Simulation summary

Crystal & Space group & Case & Method & Remark & Result & experiment \\
\hline
intermetallic Ru5Rh & C2/m & +0.8% biaxial strain parallel to (001) & r²SCAN & - & cell length a 14.05 Å; lattice constant b 2.702 Å; lattice parameter c 4.633 Å; theoretical density 12.20 g/cm³; average nearest-neighbour interatomic distance 2.657 Å; minimum distance from Rh to its nearest neighbors 2.682 Å & - \\
Ni5Zn4Ga & P4/m & -2.4% uniaxial strain along [001] & PBE & - & cell length a 6.689 Å; lattice parameter c 2.711 Å; theoretical density 8.554 g/cm³; average nearest-neighbour interatomic distance 2.492 Å; minimum distance from Ni to its nearest neighbors 2.475 Å; longest Ni bond length in the first coordination shell 3.082 Å & - \\
In7P4As3 & Cm & - & PBEsol & - & cell length a 18.38 Å; lattice constant b 4.224 Å; lattice parameter c 10.33 Å; theoretical density 5.145 g/cm³; average nearest-neighbour interatomic distance 2.566 Å; angle β between the conventional lattice vectors a and c 111.9 degrees & - \\
Ta2N2PCl & Pc & -1% biaxial strain in the (010) plane & PBE & - & cell length a 5.951 Å; lattice constant b 5.364 Å; lattice parameter c 5.508 Å; theoretical density 8.817 g/cm³; average nearest-neighbour interatomic distance 2.220 Å; minimum distance from P to its nearest neighbors 2.520 Å & - \\
platinum cobalt silicide Pt3Co5Si8 & Cm & - & PBE & - & cell length a 11.92 Å; lattice constant b 6.674 Å; lattice parameter c 5.271 Å; theoretical density 8.746 g/cm³; average nearest-neighbour interatomic distance 2.307 Å; angle β between the conventional lattice vectors a and c 90.54 degrees & - \\
hafnium niobium nitride HfNb4N5 & I4/mmm & at 6 gigapascals & PBE & - & cell length a 3.104 Å; lattice parameter c 22.43 Å; theoretical density 9.528 g/cm³; average nearest-neighbour interatomic distance 2.190 Å; minimum distance from Nb to its nearest neighbors 2.192 Å; longest Nb bond length in the first coordination shell 2.390 Å & - \\
cesium nickel fluoride CsNiF4 & P4/n & - & PBE+U & - & cell length a 7.851 Å; lattice parameter c 6.381 Å & - \\
yttrium magnesium silicide YMg3Si2 & P6/mmm & at 1 gigapascals & PBEsol & - & cell length a 5.677 Å; lattice parameter c 4.270 Å; theoretical density 3.038 g/cm³; average nearest-neighbour interatomic distance 2.789 Å; minimum distance from Mg to its nearest neighbors 2.691 Å; longest Mg bond length in the first coordination shell 2.838 Å & - \\
ordered Sn0.75Si0.25O2 & R-3 & - & r²SCAN & - & cell length a 6.896 Å; lattice parameter c 8.803 Å; theoretical density 7.039 g/cm³; average nearest-neighbour interatomic distance 1.902 Å; minimum distance from Sn to its nearest neighbors 2.002 Å; longest Sn bond length in the first coordination shell 2.160 Å & - \\
cobalt hafnium zirconium silicide Co6HfZr2Si6 & C2/m & +0.8% biaxial strain parallel to (001) & r²SCAN & - & cell length a 14.32 Å; lattice constant b 5.293 Å; lattice parameter c 5.435 Å; theoretical density 7.326 g/cm³; average nearest-neighbour interatomic distance 2.352 Å; minimum distance from Zr to its nearest neighbors 2.863 Å & - \\
Au & - & at 2 gigapascals & PBEsol & - & cell length a 4.067 Å; theoretical density 19.45 g/cm³; average nearest-neighbour interatomic distance 2.876 Å; minimum distance from Au to its nearest neighbors 2.876 Å; longest Au bond length in the first coordination shell 2.876 Å; ΔV/V -1.092 % & Au (fcc, Fm-3m) at ambient pressure: a = 4.08 Å, density = 19.29 g/cm³ (293 K) \\
intermetallic HfCo4Al8 & I4/mmm & - & PBEsol & - & cell length a 8.344 Å; lattice parameter c 5.008 Å; theoretical density 6.002 g/cm³; average nearest-neighbour interatomic distance 2.501 Å; minimum distance from Hf to its nearest neighbors 2.802 Å; longest Hf bond length in the first coordination shell 3.205 Å & - \\
bismuth copper sulfide BiCu3S3 & R-3 & +0.8% biaxial strain parallel to (0001) & PBEsol & - & cell length a 6.723 Å; lattice parameter c 19.54 Å; theoretical density 6.457 g/cm³; average nearest-neighbour interatomic distance 2.398 Å; minimum distance from Bi to its nearest neighbors 2.836 Å; longest Bi bond length in the first coordination shell 2.838 Å & unstrained BiCu3S3 (phase not stated): density = 5.9 g/cm³ (synthetic, fused; specific gravity) \\
gray Se & - & - & PBE & doubtful & cell length a 4.455 Å & a = 4.364, c = 4.959 Å (grey, hexagonal (A8), 293 K) \\
intermetallic EuCo9In2 & P4/mbm & - & PBE+U & - & cell length a 8.276 Å; lattice parameter c 4.932 Å & - \\
GeSi4C4Sn & Imm2 & +1% biaxial strain in the (001) plane & PBE & - & cell length a 3.153 Å; lattice constant b 18.22 Å; lattice parameter c 4.623 Å; theoretical density 4.399 g/cm³; average nearest-neighbour interatomic distance 2.000 Å; minimum distance from C to its nearest neighbors 1.883 Å & - \\